Within r2SCAN meta-GGA, a free-standing 2D crystal of PtS7SeZr3 is found to have a conduction band minimum below the vacuum level of 5.5 eV.
Within DFT (PBE), the V_O (q = 0) defect (site 3 of 4) in ordered Sn0.25Ge0.25Si0.5O2 [C2, No. 5] (supercell size: 24 atoms, reference: pure elements) (remark: doubtful: it includes the strain energy of another functional's geometry) is found to have a defect formation enthalpy ΔH_f of 3.4 eV.
Within r2SCAN meta-GGA, the (11-20) surface of CdNSbSi [P3m1, No. 156] (d_slab = 9.8 Å) is found to have a surface energy of 0.4 J m⁻².
The (110) surface of titanium disulfide [I-42d, No. 122] (d_slab = 5.7 Å) was studied in HSE06 hybrid DFT (remark: doubtful: the cells may differ in a second way, such as a distortion that only some of them made, so their differences needn't come from the stated change), where its conduction band minimum below the vacuum level equals 5.2 eV.